Simulation summary

At the PBEsol level, In₈Ga₄Sb₉P₃ (space group Fmm2) shows an alloy formation enthalpy from the P4̄m2 parent compounds In₂GaP₃ and In₂GaSb₃ of 21.38 meV atom⁻¹.